Calculated properties

- HfWN in P3m1, V_Hf⁰ defect, cell size N_atoms = 27: vdW-DF3-opt1 density of states within about 0.4 eV of the Fermi energy 0.426 states/eV per atom
- Ti₈N₄O in P-4m2: DFT-LDA density of states within about 0.4 eV of the Fermi energy 0.615 states/eV per atom
- KLi₆IrO₆ in R-3m: DFT-LDA density of states within about 0.4 eV of the Fermi energy 0.337 states/eV per atom, spin polarization around the Fermi energy -57.33 %, maximum local spin moment 1.099 μB
- TiCo₈ in I4/mmm, V_Co⁰ defect (next to 10 Co and 2 Ti), cell size N_atoms = 27: DFT (PBEsol) (remark: doubtful) density of states within about 0.4 eV of the Fermi energy 1.166 states/eV per atom, spin polarization around the Fermi energy -52.91 %, total spin moment per cell 30.26 μB, maximum local spin moment 1.545 μB
- Ti₅Ni₄P₄ in P-1, V_Ti⁰ defect (4-fold site), cell size N_atoms = 26: BEEF-vdW density of states within about 0.4 eV of the Fermi energy 0.763 states/eV per atom
- Ag₂Cu₂Pd in Amm2: r2SCAN meta-GGA density of states within about 0.4 eV of the Fermi energy 0.286 states/eV per atom, formation energy referenced to the I4/mmm phases of Ag₂Cu₃ and Ag₂Pd₃ -53.54 meV per atom
- Au₂In₂BiSb in P-4m2: r2SCAN meta-GGA density of states within about 0.4 eV of the Fermi energy 0.341 states/eV per atom
- Cs2RbNbOF5 in I4mm, Ta substituting for Nb, 1 in 4: r2SCAN+SOC (remark: doubtful: a missing or small moment may come from starting with too little spin, or none) density of states within about 0.4 eV of the Fermi energy 0.281 states/eV per atom
- famatinite-type Cu3AsSe4, B-on-Cu substitution (site 1 of 2), 1 in 12: r2SCAN meta-GGA density of states within about 0.4 eV of the Fermi energy 0.408 states/eV per atom
- Ni₂Al₉ in P2₁/c, Hg_Al defect (site 5 of 5), 1-in-36 replacement: DFT (PBEsol) density of states within about 0.4 eV of the Fermi energy 0.328 states/eV per atom
- MgAu₆ in P4/mmm: r2SCAN meta-GGA density of states within about 0.4 eV of the Fermi energy 0.267 states/eV per atom
- ZrTi₆VN₄ in Amm2, Vac_Ti⁰ defect (site 2 of 3), cell size N_atoms = 24: TASK density of states within about 0.4 eV of the Fermi energy 0.504 states/eV per atom
- LaNi₂Al₃ in P6/mmm, Y_La defect, 1-in-9 replacement: r2SCAN meta-GGA density of states within about 0.4 eV of the Fermi energy 0.614 states/eV per atom
- Nb₂GaC MAX phase in P6₃/mmc: HSEsol density of states within about 0.4 eV of the Fermi energy 0.323 states/eV per atom
- CrMn₂C in Cmcm, V_Mn⁰ defect, cell size N_atoms = 24: DFT (PBEsol) density of states within about 0.4 eV of the Fermi energy 0.981 states/eV per atom
- HfZrMoZn in P4mm: DFT (PBEsol) density of states within about 0.4 eV of the Fermi energy 0.835 states/eV per atom